With r2SCAN+rVV10, we obtain for Mg/Zr co-substituted wurtzite GaN with cation-site fractions of 12.5% Mg and 12.5% Zr (zero external stress, random alloy modelled by one Ga36Mg6Zr6N48 SQS) an effective coordination number of N of 3.9 and a mean interatomic distance from N to its bonded neighbors of 1.976 Å. Calculations on wurtzite GaN with Mg on 16.7% of the cation sites and Zr on 16.7% of the cation sites ((0001) film at +2% biaxial strain, one quasi-random Ga32Mg8Zr8N48 cell) with r2SCAN+rVV10 yield an effective coordination number of N of 3.9 and a mean interatomic distance from N to its bonded neighbors of 2.005 Å.